Simulation summary

| crystal | symmetry | case | functional | remark | result |
|---|---|---|---|---|---|
| anatase TiO2:Al,Ta (4 Al and 4 Ta at Ti sites, 8-formula-unit cell) | - | energetically most favorable arrangement found, stress-free cell (P2/c) | r2SCAN+rVV10 | not checked against measurements | O weight at the valence band maximum (VBM) 0.98; normalised weight w_Ta at the conduction band edge 0.85; normalised weight w_O at the conduction band edge 0.09; normalised weight w_Al at the conduction band edge 0.07 |
| added oxygen atom in amorphous Mo2C | - | in one cell, at the highest saddle of the easiest endless path, with nearby atoms Mo 1.96, Mo 1.99, Mo 2.16, C 2.24, Mo 2.40 Å away | r²SCAN | a learned potential made the glass | O Bader charge -1.15 e; rough estimate of the partial volume of oxygen 8.7 Å^3; greatest distance moved by a host atom (one of the carbon atoms) 1.69 angstrom |
| gas-phase reaction Ru(C2Me2)(CO)4 → Ru(CO)4 + butyne | - | C2Me2: 2-butyne, butyne: 2-butyne | a collision-limit estimate on ωB97M-V//PBE0-D3(BJ) | not checked against measurements | log10 of an upper bound on the high-pressure rate constant in s⁻¹ at 200 °C 7.0; log10 of an upper bound on the high-pressure rate constant in s⁻¹ at 300 °C 9.1; log10 of an upper bound on the high-pressure rate constant in s⁻¹ at 400 °C 10.5 |
| the gas-phase reaction LaCp2(NEt2) → LaCp2 + NEt2 | - | - | r2SCAN-D4//PBE0-D3(BJ) | not checked against measurements | bond strength as the dissociation enthalpy at T = 298 K 318.7 kJ/mol |
| Al2O3 (amorphous) | - | one Ne atom, at the bottleneck of one simulation cell, within a ring of 6 Al and 6 O, centered 0.68 Å from the nearest atom of the unperturbed glass, shortest contact Ne···O 2.17 Å | r2SCAN+rVV10 | a learned potential made the glass; bonds of the glass change | hopping distance for the barrier crossing 4.9 angstrom; maximum host-atom displacement between the endpoints of the migration step 0.3 angstrom; energy barrier for that single jump from its higher-energy side at coarser settings 1.24 eV; single-hop migration barrier from the deeper site (coarser settings) 1.34 eV |
| an O vacancy with added H near the interface of amorphous Al2O3 on bixbyite In2O3(001) | - | 0.1 Å into the amorphous Al2O3 from interface 1 | HISS | one site in one model; includes a wider rearrangement of the stack; the passivant doesn't stay bonded at the defect; not checked against measurements | binding energy of H relative to a free H atom (positive if bound), charge state +1 before and after binding 3.39 eV; hydrogen binding energy referenced to the isolated atom in the n-type limit (Fermi energy at the CBM of bixbyite In2O3, positive if favorable) 2.83 eV |
| aqueous species VO2(C6H5O2)(OH)⁻ | - | tetrahedral, singlet, ligand bound by 1 phenolic O, protonated at phenolic O; ligand, in any protonation state: catecholate | ωB97M-V/SMD//B3LYP-D4 with no outer waters | - | Wiberg bond order from V to the ligand's phenolic O 0.66; WBI for the terminal V–oxo bond 1.71; WBI of the V–O(hydroxide) bond 0.78 |
| TiSi2 | Fddd | randomly placed interstitial C atoms, 11.9 per 100 lattice sites | PBEsol | a cell changed shape, which a film might not allow | typical nearest-neighbor distance d(C–C) 3.26 angstrom; typical dNN(C→Ti) 2.38 angstrom; typical dNN(C→Si) 1.87 angstrom; typical nearest-neighbor distance d(Ti–Ti) 3.12 angstrom; typical dNN(Ti→Si) 2.53 angstrom; typical nearest-neighbor distance d(Si–Si) 2.47 angstrom |
| free-standing HfO2 slab (parent phase: polar orthorhombic Pca21, orientation: (011), cation layers: 8) | - | ε_biaxial = +3%, bare slab, polar axis ∥ [001], +/− faces defined by as-cut P | one-shot HSE06 on r2SCAN+rVV10 orbitals and geometries | not checked against measurements; the film left that phase as it relaxed, and what it became depends on the search | (E_slab − N·E_bulk)/(2A), with E_bulk at the same strain as the slab 1.335 J/m2; total energy referenced to the zero-strain bulk monoclinic phase (space group P21/c) 542.5 meV per cation |
| Ir/Ir(111), single adatom at an A-type step with alternating Ir and Ni edge atoms | - | - | PBEsol | the same calculation in r2SCAN+rVV10 missed its lab check on barriers; the adatom is metastable, as it's lower once it enters or rearranges the surface; the added element's arrangement is assumed | upper-terrace surface diffusion activation energy, hop mechanism 0.556 eV; diffusion barrier for hopping along the lower step edge 1.438 eV; interlayer hopping barrier Ea, upper step edge → lower terrace 0.878 eV; Ehrlich–Schwöbel barrier via hopping (saddle-point energy at the step minus that on the terrace) 0.269 eV; Ea for step descent by exchange (initial state at the upper step edge) 0.201 eV; step-edge (Ehrlich–Schwoebel) barrier for interlayer exchange, descent saddle minus terrace saddle -0.409 eV |
| polar o-HfO2 with 3.12% of the cations replaced by Be and 1.56% of the O sites left vacant as compensation | - | zero external stress, one Hf31BeO63 SQS supercell, one domain, index 1 for the long axis and 3 for the polar axis, pointing along P relative to fluorite | LDA | not checked against measurements | C11 397 GPa; C22 390 GPa; C33 372 GPa; C23 128 GPa; C13 129 GPa; C12 162 GPa |
| CO/Si(100)-(2×1)-H (one H bonded to each dimer atom) | - | not dissociated, surface concentration 0.85E14 cm-2 | r2SCAN+rVV10 | at best metastable, as a reacted form is lower in r2SCAN+rVV10 | shortest nonbonded C···Si distance between adsorbate C and surface Si 3.56 angstrom; largest change in d(C–O) from the free to the adsorbed molecule 0.001 angstrom |
| amorphous SiO2 with 4.1 OH per nm² | - | reaction O-H* + Ru(tmm)(CO)3 → O-Ru(CO)3(tmm·H)* (Ru(tmm)(CO)3 = tricarbonyl(trimethylenemethane)ruthenium) at a full inhibitor layer of (3-aminopropyl)triethoxysilane (bound by APTES + H* → SiC7H18NO2* + C2H6O; 1.4 per nm²), 1.45 nm² cell, gas at 10 Pa | transition-state theory on rev-vdW-DF2//r2SCAN+rVV10 | not checked against measurements; an unconfirmed saddle; one patch of a glass that a learned potential made; the product can fall back, so it assumes a further step that takes 1 s; the slab has a lower form; with estimated vibrations | log₁₀ of the net reaction rate per surface site (s⁻¹) at 150 °C, side reactions ignored -21.9; log₁₀ of the net reaction rate per surface site (s⁻¹) at 250 °C, side reactions ignored -20.4; log₁₀ of the net reaction rate per surface site (s⁻¹) at 350 °C, side reactions ignored -19.4 |
| TiB2 (titanium diboride) | P6/mmm | vacancy-mediated Ag diffusion, Ti-substitutional, in a pair with V_Ti, rich limits at Δμi = 0 or zero vacancy formation energy, whichever is reached first, without other compounds | optB86b-vdW on r2SCAN geometries | the same calculation in r2SCAN missed its lab check; may not be converged with the cell's size; diffusion in real samples may be far faster | activation energy of diffusion with equilibrium vacancies, Ti-rich 10.28 eV; activation energy of diffusion with equilibrium vacancies, B-rich 6.99 eV |
| the reaction OC(O)C(O)CC(O)O* → OC(O)CC(O)CO* + O* on Cu(111) | - | - | harmonic transition-state theory on RPBE//rev-vdW-DF2 | a lower path, on which other bonds change too, may exist | log10 k_fwd (s⁻¹) at 200 °C -1.2; log10 k_fwd (s⁻¹) at 300 °C 1.3; log10 k_fwd (s⁻¹) at 400 °C 3.1; log10 of the site-normalized backward rate constant in s⁻¹ at unit coverages, 300 °C 5.9 |
| Au self-diffusion in bulk fcc Au | - | - | RPBE | the same calculation in r2SCAN missed its lab check | gold vacancy formation energy 0.30 eV; formation energy of the Au self-interstitial atom (SIA) 2.76 eV |
| reaction TaO2(OH)(g) + e⁻ → TaO(OH)(g) + O⁻(g) | - | - | ωB97M-V//ωB97X-D3(BJ) | not checked against measurements; spin-contaminated | 0 K thermochemical limit for the reaction 5.07 eV |
| single gas-phase pair of neutral O and I atoms | - | vs. Ecm, classical scattering on the repulsive part of V(r), lowest state found | scalar-relativistic MP2 | not checked against measurements | momentum transfer cross-section σmt at a collision energy of 100 eV 3.17 Å²; momentum transfer cross-section σmt at a collision energy of 300 eV 1.91 Å²; momentum transfer cross-section σmt at a collision energy of 1000 eV 0.923 Å²; momentum transfer cross-section σmt at a collision energy of 3000 eV 0.421 Å² |
| surface reaction CHCHCHC_ads → CHCHCH_ads + C_ads on Si-terminated WSi2(112) in the tetragonal phase | - | - | harmonic transition-state theory on optB88-vdW//rev-vdW-DF2 | the same calculation in rev-vdW-DF2 missed its lab check on barriers; the surface itself rearranges; the barrier may be too low, as DFT didn't follow the whole path; a much lower path may exist | log10 k_fwd (s⁻¹) at 200 °C -3.2; log10 k_fwd (s⁻¹) at 300 °C -0.4; log10 k_fwd (s⁻¹) at 400 °C 1.6; log10 of the site-normalized backward rate constant in s⁻¹ at unit coverages, 300 °C 6.7 |
| an O vacancy with added NH near the interface of amorphous HfO2 on amorphous InGaZn4O7 | - | 0.2 Å into the amorphous HfO2 from interface 1 | TASK | one site in one model; one charge is only metastable; the glass itself may hold the carrier; the passivant doesn't stay bonded at the defect; includes a wider rearrangement of the stack; the same calculation in HSE06 missed its lab check | Fermi level above the amorphous InGaZn4O7 VBM at which charge states +4 and +3 have equal formation energy -0.12 eV |
| Al(CH3)2Cl adsorbed on Mo(111) | - | - | rev-vdW-DF2 | this method missed its lab check | adsorption energy (negative values indicate binding) -3.28 eV; formation energy relative to Al(s), CH4(g), HCl(g) and H2(g) -3.13 eV |
| amorphous InGaZnO_x (In/Ga/Zn molar ratio 3/1/2) | - | Zn atom (bonded to 4 O; 3.64 Å from the defect) at an O vacancy (charge +2; the missing O was bonded to 1 In, 1 Ga and 2 Zn; nearest metals Zn at 2.3 Å, In at 2.7 Å, Zn at 2.7 Å, Ga at 2.9 Å and Ga at 3.3 Å) | HSE06 on r2SCAN geometries | such values missed their lab check; a learned potential made the glass | nuclear quadrupole coupling constant C_Q of ⁶⁷Zn -19.5 MHz |
| interstitial H in loosely packed, low-density amorphous InGaZnO4 (5.53 g/cm³) | - | 168-atom cell, configuration 2, Fermi energy at the conduction band edge, ½H2 reference | DD-PBE0 | a learned potential made the glass; not checked against measurements | E_f at the most stable site (q = +1) -0.56 eV; most-stable-site formation energy (charge -1, only hydridic H counted at -1) 0.29 eV |
| bond scission in a free PH(SiH3) molecule to form PH and SiH3 | - | - | ωB97M-V//ωB97X-D3(BJ) | not checked against measurements | bond dissociation energy at 0 K 2.89 eV |